Computed values

PBEsol predicts that (Ca, Si)-codoped w-AlN with Ca on 8.33% and Si on 8.33% of cation sites (film orientation (0001), +3% biaxial strain, single quasi-random Al$_{40}$Ca$_4$Si$_4$N$_{48}$ supercell, mono-domain) (remark: not checked against measurements) has a 33 component of the piezoelectric stress tensor e of 2.24 C/m², a 31 component of the piezoelectric stress tensor e of -0.44 C/m², a 15 component of the piezoelectric stress tensor e of -0.17 C/m² and an effective piezoelectric stress coefficient e$_{31}$,f of a clamped film of -1.45 C/m².